Computed values

r²SCAN+rVV10 predicts that cubic ZnNiTe (space group F-43m, no. 216) has a net spin moment of 0.00 μB/atom. r2SCAN predicts that rhombohedral Ir6PtB3 (space group R3m, no. 160) has an enthalpy of formation of -0.16 eV per atom. r2SCAN gives orthorhombic FeRuP (space group Pnma, no. 62) (spin polarization neglected) a volumetric mass density of 9.07 g/cc, a cohesive energy (E_coh) of 5.11 eV per atom and an electronic density of states at the Fermi level N(E_F) of 1.40 per eV per atom. r²SCAN with spin-orbit coupling gives tetragonal CsAuO (space group I4/mmm, no. 139) an energy gap from the r2SCAN meta-GGA with spin-orbit interaction of 1.52 eV.